Calculated properties

Task: estimate the optB88-vdW//r2SCAN+rVV10 result for (cyclopentadienyl)tris(dimethylamido)hafnium adsorbed on a full inhibitor layer of HCOOH (bound by HCOOH → CHO2* + ½ H2; 6.7 per nm²), less one molecule per cell, on clean Cu(111) (supercell area of 1.48 nm²) (remark: not checked against measurements; the inhibitors move aside, over an unknown barrier).
Answer: ΔE_ads for the molecularly adsorbed state (negative = stable) -1.16 eV

Task: estimate the r2SCAN+rVV10//rev-vdW-DF2 result for the reaction Ta((CH3)3CNH)(NH)* + H* → Ta(NH)* + (CH3)3CNH2* on N-terminated ε-TaN(10-11) (remark: the same calculation in rev-vdW-DF2 missed its lab check; the saddle is only one stage's, and another may be higher; DFT didn't follow the whole path).
Answer: activation energy Ea (reference: reactants adsorbed separately) 3.00 eV

Task: estimate the scalar-relativistic r2SCAN result for an isolated system of one neutral indium atom and one neutral lead atom (lowest-lying state found, rV(r)/(Z_1Z_2) in atomic units) (remark: not checked against measurements).
Answer: screening function φ(0.9 Å) 0.00847, screening function φ(1 Å) 0.00601 and screening function φ(1.1 Å) 0.00427

Task: estimate the transition-state theory on HSE06-D3(BJ)//r2SCAN+rVV10 result for tetrakis(dimethylamido)hafnium adsorbed on a full inhibitor layer of ethanol (bound by EtOH + OH* → C2H5O* + H2O; 5.4 per nm²) on amorphous Al2O3 with 7.2×10¹⁴ OH/cm² (lateral cell area 1.11 nm², under 10 Pa of gas) (remark: not checked against measurements; one patch of a glass that a learned potential made; the slab has a lower form; with estimated vibrations).
Answer: log10 of the equilibrium site occupancy (fraction of sites) by the intact molecule at 250 °C, neglecting reactions -8.4

Task: estimate the ωB97M-V//ωB97X-D3(BJ) result for the bimolecular gas-phase exchange RuF5 + AlH3 → RuHF4 + AlH2F.
Answer: Eckart tunnelling correction κ for the highest-energy TS at 100 °C 1, Eckart tunnelling correction κ for the highest-energy TS at 200 °C 1, Eckart tunnelling correction κ for the highest-energy TS at 300 °C 1 and Eckart tunnelling correction κ for the highest-energy TS at 400 °C 1

Task: estimate the DFT-HSE06 result for a P dopant on an O site (P_{O}) in monoclinic Ga2O3 (charge-state-specific ground-state geometry) (remark: not checked against measurements).
Answer: lowest principal value of the force dipole tensor at defect charge q = -1, Fermi level at the top of the valence band (positive when it dilates the crystal) 12.7 eV, intermediate principal double-force moment of the defect (elastic dipole, positive = expansive), charge -1, Fermi level at the top of the valence band 15.0 eV and largest principal value of the elastic dipole tensor in charge state -1 with the Fermi level at the VBM (positive for lattice expansion) 26.0 eV

Task: estimate the DD-r2SCAN result for a C–Mg defect pair (C_{O}–Mg_{Hf}) in orthorhombic hafnium oxide HfO2 (space group No. 29) (charge-state-specific ground-state geometry) (remark: not checked against measurements).
Answer: lowest principal value of the force dipole tensor at defect charge q = +2, Fermi level at the top of the valence band (positive when it dilates the crystal) -1.9 eV, intermediate principal double-force moment of the defect (elastic dipole, positive = expansive), charge +2, Fermi level at the top of the valence band 6.3 eV and largest principal value of the elastic dipole tensor in charge state +2 with the Fermi level at the VBM (positive for lattice expansion) 11.9 eV

Q: What does ωB97M-V/C-PCM//B3LYP-D4 give for the hydrolysis of the Si-Si bond in Si(SiH3)2(OH)-SiH3 (a cluster model of silicon) in aqueous solution (2 further explicit waters, in pure water, a second alternative to the lowest path found, direct path with no adduct) (remark: this method missed its lab check)?
A: The activation free energy at 25 °C (largest rise from the reactants or any earlier minimum) is 129.1 kJ/mol.

Task: estimate the ωB97M(2)//PBE0-D3(BJ) result for the gas-phase reaction ScCl3 + H2O → ScCl2(OH) + HCl (remark: not checked against measurements).
Answer: reaction enthalpy at 298 K 22.4 kJ/mol

Q: What does scalar-relativistic ωB97M-V give for an isolated pair of neutral H and Ag atoms (lowest electronic state found, head-on collision, by centre-of-mass energy) (remark: not checked against measurements)?
A: The internuclear separation at closest approach for E = 1000 eV is 0.1944 Å and the internuclear separation at closest approach for E = 3000 eV is 0.1044 Å.

Task: estimate the rev-vdW-DF2 result for an ordered monolayer of the phosphonic acid C4H11O3P (R-PO(OH)2 → RPO3* + H2, R = butyl) on unmodified TiN (100) surface (areal density 4.48 nm⁻², 2-molecule supercell) (remark: this kind of calculation missed its lab check).
Answer: monolayer height, measured from the uncoated surface's highest atom to the molecules' highest atom with H omitted 6.9 Å

Q: What does HSE06 on r2SCAN geometries give for an O atom (bonded to 3 In; 3.89 Å from the defect) at interstitial H (charge -1; as H on metal; nearest metals In at 1.9 Å, In at 2.3 Å, In at 2.7 Å, In at 3.2 Å and Ga at 3.4 Å) in amorphous indium gallium oxide with an atomic In:Ga ratio of 1:1 (remark: such values missed their lab check; a learned potential made the glass; usually not the lowest form at this charge)?
A: The C_Q(¹⁷O) is 4.78 MHz.

Task: estimate the rev-vdW-DF2 result for CH3C(O)C(CH)CH2(a) → CH2C(CH)C(CH2)O(a) + H(a) on the Ru(10-11) facet.
Answer: dTS(C-H), breaking bond 1.50 Å, transition-state imaginary-mode wavenumber with immobile slab atoms, sign dropped 867 cm^-1, net atomic Bader charges summed over the adsorbate in the transition state -1.12 e and zero-point energy correction to the forward activation energy -0.15 eV

Q: What does r2SCAN+rVV10 give for the reaction As-As + H2O → As-OH + H-As of one molecule with one As-As bond in a-As2Se3 (at one 2.48 Å bond picked as typical, with the attacked As bonded to 2 Se and 1 As, and the leaving As to 2 Se and 1 As at angles of 87° and 88° to the bond) (remark: a learned potential made the glass)?
A: The zero-point energy correction to the pre-reaction complex energy (relative to the free gas and the empty glass) is 0.07 eV and the zero-point energy correction to the reaction energy (relative to the free gas and the empty glass) is 0.00 eV.

Q: What does PBE0-D3(BJ)//ωB97X-D3(BJ) give for the gas-phase dissociative electron attachment e⁻ + TaF5(OH2) → TaF4(OH2) + F⁻ (remark: not checked against measurements)?
A: The Eth (thermochemical, 0 K) is 2.89 eV.

Task: estimate the rev-vdW-DF2 result for CH3CH2CH3 on Si-terminated Mo3Si(110).
Answer: C-C bond length of the adsorbed species 1.52 Å